DFT results

Ti₃TaNb₂Ru₆ in P3̄m1; DFT (r2SCAN); formation enthalpy -0.56 eV/atom
Er₂RuAu₃Sn₂ in P4̄m2; DFT (PBEsol); formation enthalpy -0.51 eV/atom
ordered Mg₀.₅Cd₀.₂₅Hg₀.₂₅Te in I4̄; WC; formation enthalpy -0.52 eV/atom
TaMoN2 in P-6m2; r2SCAN+SOC; formation enthalpy -0.77 eV/atom
GeGaSbSe in P3m1; DFT (LDA) (remark: doubtful: it relaxed to a cell whose proportions differ from the given one's by over 8%); formation enthalpy -0.20 eV/atom
ordered Mg₀.₂₅Cd₀.₅Hg₀.₂₅Te in P3m1; DFT (PBEsol); formation enthalpy -0.43 eV/atom
SrCaPt2Al6 in Amm2; DFT (r2SCAN); formation enthalpy -0.74 eV/atom
Ti₂NbIn in Cmcm; mBEEF (remark: doubtful: it includes the strain energy of another functional's geometry); formation enthalpy -0.21 eV/atom
Sn₃ZnO₄ in Amm2, free-standing 2D crystal, thickness 1 layer; r2SCAN+D3(BJ); formation enthalpy -1.25 eV/atom
NbMoN2 in P-31m; PET-MAD-S 1.6 (machine-learned potential); formation enthalpy -0.86 eV/atom
Hf₂CrN₃ in Immm; hybrid DFT (HSE06) (remark: doubtful: it includes the strain energy of another functional's geometry); formation enthalpy -1.39 eV/atom
Ba3Sr3BiSb2Cl3 in Cm; DFT (r2SCAN); formation enthalpy -1.82 eV/atom